DFT results

formula & space group & system & method & computed energy gap [eV] \\
\hline
RbLiCdO2 & C2/m & - & hybrid DFT (HSE06) & 2.64 \\
Pt$_{3}$Rh & Pm$\bar{3}$m, no. 221 & - & DFT (PBEsol) & 0.00 \\
MgYInCu & F$\bar{4}$3m, no. 216 & in the MgYAgCu lattice & hybrid DFT (HSE06) & 0.00 \\
Mg$_{2}$Pd$_{3}$Ga & P$\bar{3}$m1, no. 164 & in the Mg$_{2}$Pd$_{3}$Sn lattice & r2SCAN-L & 0.00 \\